Computed values

compound & space group & system & theory & remark & result \\
\hline
Ti2Ni & I4/mmm & - & WC & - & calculated band gap 0.00 eV \\
CInPd3 & #221 & - & WC & - & E_form -0.01 eV atom⁻¹ \\
HgMg5O6 & #123 & - & revTPSS & doubtful: it includes the strain energy of another functional's geometry & E_form -2.25 eV atom⁻¹ \\
HgBr & I4/mmm & on the lattice of HgCl & PBEsol+D3(BJ) & - & calculated band gap 0.87 eV \\
CaCdO6SrTe & #8 & at the lattice parameters of SrCaMgTeO6 & PBEsol & - & frequency of the lowest Γ-point optical mode (negative values denote imaginary frequencies) -30.99 cm⁻¹; average high-frequency dielectric constant 4.194; directionally averaged long-wavelength refractive index 2.048 \\
Ba3Hf2O7 & #139 & +0.75% equibiaxial strain in (100) & r2SCAN & - & V/N 16.0 Å³ per atom \\
ordered Sr3Al2As2.5P1.5 & #1 & - & MACE-MPA-0 (machine-learned potential) & - & vt (polycrystal) 2.659 km/s; Debye temperature ΘD from the average sound velocity 295.8 K \\
AuC2Cs & #123 & - & B3LYP+SOC & - & frequency of the lowest Γ-point optical mode (negative values denote imaginary frequencies) 22.76 cm⁻¹ \\
AgCuGeHgSe4 & #82 & +1% equibiaxial strain in (100) & PBEsol & - & V/N 24.4 Å³ per atom \\
LaYGa2 & P4/mmm & - & PET-OMat-S (machine-learned potential) & - & E_form -0.59 eV atom⁻¹ \\
Ag4Al4O3S5 & #1 & - & LDA & - & orientationally averaged effective hole mass (harmonic average) 1.240 m_e; mixing energy relative to AgAlO2 and AgAlS2 in the Pna21 structure 28.30 meV/atom \\
LiS2Sc & #164 & - & PBEsol & - & calculated Eg^dir 2.177 eV \\
GeSe2Zn & #160 & - & PBEsol0 & - & calculated band gap 2.16 eV \\
ordered NiSn1.25Ge0.75 & #215 & uniaxial [001] strain of +2.4% & optB86b-vdW & - & strain energy 4.149 meV/atom; uniaxial normal stress (compression negative) 2.983 GPa \\
CoGe2PtSi2 & #166 & - & PET-OMat-S (machine-learned potential) & - & frequency of the lowest Γ-point optical mode (negative values denote imaginary frequencies) 68.30 cm⁻¹ \\
BiSbSnZn & #160 & - & PET-OMat-S (machine-learned potential) & - & V/N 34.6 Å³ per atom \\
Ir2O8TaV & #71 & - & r2SCAN & without LO-TO splitting & maximum zone-center phonon frequency (no LO-TO splitting) 828 cm⁻¹ \\
Au5V & #10 & - & SevenNet-l3i5 (machine-learned potential) & - & E_form 0.03 eV atom⁻¹ \\
Ag2CaGa3 & #191 & at the lattice parameters of CaPd2Ga3 & r2SCAN & - & ρλ product along [001] 13.70 10⁻¹⁶ Ω m² \\
LaS4Sc3 & #221 & +1.5% equibiaxial strain in (001) & PBEsol & - & DOS within ~0.2 eV of EF 0.579 states/eV per atom; strain energy 6.863 meV/atom; mean in-plane normal stress in the tension-positive convention 3.586 GPa \\
KCuSe & Cmcm & - & AM05 & - & calculated band gap 1.74 eV \\
C5Sn3 & #215 & - & PET-OMAD-S (machine-learned potential) & - & polycrystalline shear modulus in the Voigt-Reuss-Hill approximation 104.9 GPa; Young's modulus (Voigt–Reuss–Hill average) 262.4 GPa; ω_max(Γ) of the simulation cell 746.3 cm⁻¹; ΔE_mix vs. Fd-3m C and Fd-3m Sn 1055 meV/atom; Voigt-Reuss-Hill Poisson ratio ν_VRH 0.251; polycrystalline P-wave velocity 6.823 km/s \\
Br5ClInSr2Tl & #1 & - & MACE-MPA-0 (machine-learned potential) & - & bulk modulus B 16 GPa \\
AlCuIrPt & #216 & - & PBEsol & - & E_form -0.52 eV atom⁻¹ \\